Calculated properties

Formula  Symmetry  Method  Result
hexagonal Ga2NiHf6  P-62m  r2SCAN  compression modulus 129 GPa
LiPbAcO4  P4/nmm  r2SCAN  net magnetic moment μ 0.0 μB per atom